First-principles data

formula & space group & case & theory & remark & result \\
\hline
thenardite (Na$_2$SO$_4$) & - & (010) surface, film 4.9 angstroms in thickness & DFT-PBEsol & - & average nearest-neighbour interatomic distance 1.734 angstrom; distance between the top and bottom atomic planes of the slab 4.147 angstrom; shortest interatomic distance 1.486 angstrom \\
V2NbTe6 & C2/m & - & r2SCAN+rVV10 & doubtful: it includes the strain energy of another functional's geometry & enthalpy of formation -0.42 eV atom⁻¹ \\
2H-WS2 & P63/mmc & sheet, 1 layer & DFT (LDA) & - & enthalpy of formation -1.03 eV atom⁻¹ \\
VSnSe$_4$ & P2/m & Br replacing Se (next to 2 Sn and 1 V), 25% Br doping & DFT (LDA) & doubtful & total spin moment per cell 0.000 μ_B; largest atomic spin magnetic moment 0.000 μ_B; spin polarization near the Fermi level 31.76 % \\
4H-Ge(0001) surface & - & 19.7 Å layer with hydrogen surface passivation & DFT-PBEsol & - & ionization potential 4.23 eV \\
full-Heusler VMn$_2$Al & - & Sn replacing Al, 1/8 substitution & DFT-PBEsol & doubtful & lattice parameter along the a axis 5.769 angstrom; average distance from the dopant site to its 8 nearest neighbors 2.563 angstrom; relative change in volume per atom 1.378 % \\
SnGeO$_4$ & P$\bar{4}$2$_1$m & - & DFT-HSE06 & - & calculated bandgap 2.47 eV \\
Li2PdAl & F-43m & neutral Pd vacancy, 32-atom cell & DFT-PBE & - & mean outward relaxation of the nearest neighbours around the defect -0.039 angstrom; largest displacement of a host atom 0.188 angstrom \\
Bi$_2$Sb$_2$SeS$_3$Te$_2$ & - & neutral vacant S site (site 1 of 3) in a sheet, pure-element reservoirs, 20-atom supercell & SevenNet-0 (machine-learned potential) & - & defect formation energy 0.98 eV \\
InGaSe2 & Pmn21 & - & PBE+D3(BJ) & - & enthalpy of formation -0.50 eV atom⁻¹ \\
AlCu & R$\bar{3}$m & - & DFT-r2SCAN & - & N(E) within ~0.2 eV of E$_F$ 0.313 states/eV per atom \\
Ga$_4$Te$_2$SeS & Pm & atomically thin sheet, 1-layer-thick film & DFT-PBE & doubtful: it includes the strain energy of another functional's geometry & enthalpy of formation -0.47 eV atom⁻¹ \\